Pt7In (space group Fm-3m); r2SCAN; elastic constant (C11): 302 GPa; elastic constant (C12): 215 GPa; elastic constant (C44): 65.1 GPa
Mg₂Au₃In (space group P4/mmm); r2SCAN; states at the Fermi level: 0.27 per eV per atom
Co₂GeAs (space group P2₁/c); r2SCAN; electrons per atom (filled shells, Co 3d): 8.0; band centre from the Fermi level (filled shells, Co 3d): -1.87 eV; electrons per atom (filled shells, Ge 4s): 1.5; band centre from the Fermi level (filled shells, Ge 4s): -8.97 eV; electrons per atom (filled shells, Ge 4p): 2.8; band centre from the Fermi level (filled shells, Ge 4p): -3.85 eV
Sr₂Bi₂Ti₂OF₂ (space group I4/mmm); r2SCAN; magnetic moment: 0.00 μB/atom
Ca2NiRuO6 (space group C2/m); r²SCAN+U; mean Bader charge (Ca): 1.62 e; mean Bader charge (Ni): 1.40 e; mean Bader charge (Ru): 2.22 e; mean Bader charge (O): -1.14 e
CsKLi2Se2 (space group P4mm); r²SCAN+rVV10; distance to the next valence band: 0.00 eV
Ag₁₄Mg₂Te₉ (space group P1̄); r²SCAN+rVV10; mean Bader charge (Ag): 0.15 e; mean Bader charge (Mg): 1.62 e; mean Bader charge (Te): -0.59 e
Lu(SH)S (space group Cmc2₁); r²SCAN+rVV10; electron effective mass: 0.75 m_e
CaBi₂F₁₂ (space group P1̄); r²SCAN+rVV10 shifted to the HSE06 gap; refractive index at 589 nm (at 45° from c): 1.57; refractive index at 589 nm (at 40° from b): 1.59; refractive index at 589 nm (at 38° from a): 1.59
SrCa₂Mg₂In₂ (space group R3̄m); r2SCAN; mean Bader basin volume (Sr): 23.7 Å³; mean Bader basin volume (Ca): 18.0 Å³; mean Bader basin volume (Mg): 14.3 Å³; mean Bader basin volume (In): 65.5 Å³
Ru2ZrAl (space group P4/mmm); r2SCAN; electrons per atom (filled shells, Ru 4d): 7.5; band centre from the Fermi level (filled shells, Ru 4d): -2.13 eV; electrons per atom (filled shells, Zr 4d): 2.9; band centre from the Fermi level (filled shells, Zr 4d): -2.81 eV; electrons per atom (filled shells, Al 3p): 2.1; band centre from the Fermi level (filled shells, Al 3p): -3.01 eV
Ca₃TaNb₃N₈ (space group R3̄m); r2SCAN; interband ε2 (3 eV): 10; interband ε2 (5 eV): 5.1